DFT results

monoclinic InGeI$_{2}$Br (Cm) by DFT-PBEsol => lowest optical phonon at the zone centre (negative if imaginary) 19.10 cm⁻¹, mean electronic relative permittivity 8.744, long-wavelength refractive index (mean over directions) 2.957